Computed values

crystal & space group & case & theory & remark & result & experiment \\
\hline
Ba$_{3}$CoN$_{2}$O & P4/mmm & - & SevenNet-0 (machine-learned potential) & - & average volume per atom 22 Å³/atom & - \\
ordered CdSn$_{0.5}$Ge$_{0.5}$As$_{2}$ & I-42m & - & BEEF-vdW & - & DOS near E$_{F}$ (about ±0.2 eV) 0.149 states/eV per atom & - \\
NaCu$_{2}$PSe$_{4}$ & I-42m & - & PET-MAD-S 1.6+D3(BJ) (machine-learned potential) & - & bulk modulus B 51 GPa & - \\
Ba$_{2}$IrCu & R3m & - & DFT-PBEsol & - & average volume per atom 33 Å³/atom & - \\
Hf2SnSiO8 & Cmm2 & - & revPBE0 & - & calculated E$_{g}$ 5.5 eV & - \\
zinc blende boron phosphide & F-43m & under uniaxial strain of -1% in the [110] direction & BLYP & - & lowest zone-center optical phonon frequency (negative if imaginary) 774.6 cm⁻¹; relative permittivity ε$_{r}$ (electronic contribution, averaged over directions) 8.805; static refractive index n(0) averaged over directions 2.967 & unstrained BP (zincblende, F-43m): electronic permittivity 8.6, refractive index 3.1 (visible range) \\
ordered In$_{0.5}$Al$_{0.5}$P$_{0.75}$As$_{0.25}$ & R3m & +1.5% isotropic strain within the (0001) plane & optB86b-vdW & - & calculated lowest direct bandgap 0.711 eV & - \\
CsAuTe$_{2}$Se & C2/c & - & EV93 & doubtful & relative permittivity ε$_{r}$ (electronic contribution, averaged over directions) 8.117; static refractive index n(0) averaged over directions 2.849 & - \\